First-principles data

Calculations on CoCu8 (space group I4/mmm) with r²SCAN+rVV10 yield a volume of 11.3 Å³/atom. With r²SCAN+D3(BJ)-ATM, we obtain for C14 Be₂Mo (space group P6₃/mmc, No. 194) a volume of 10.3 Å³/atom. With DFT-HSE06, we obtain for Mg2Cd2S3Te (space group Cmmm) a volume of 21.2 Å³/atom. With optB88-vdW, we obtain for Pt3RhCu2Al6 (space group I4mm) (+2% biaxial strain in the (001) plane) a volume of 14.4 Å³/atom.